{"formula": "an adatom of Ge on free-standing monolayer GeS (puckered)", "xc": "r²SCAN+rVV10 + spin-orbit coupling", "remark": "such values missed their lab check", "ε(2+/+) − Ev [eV]": -0.06, "Ec − ε(2+/+) [eV]": 2.02, "Fermi-level position of the +2/+1 charge-state transition, with the vacuum level as zero [eV]": -5.40, "ε(+/0) − Ev [eV]": 0.58, "Ec − ε(+/0) [eV]": 1.38, "Fermi-level position of the +1/0 charge-state transition, with the vacuum level as zero [eV]": -4.76}
{"formula": "monoclinic hafnium oxide", "case": "copper interstitial (Cu_i), M_tot = 0 μ_B at q = +1, M_tot = 1 μ_B at q = 0", "xc": "DD-r²SCAN", "remark": "one charge is never the lowest (negative U)", "ε(+/0) − Ev [eV]": 5.53, "Ec − ε(+/0) [eV]": 1.05}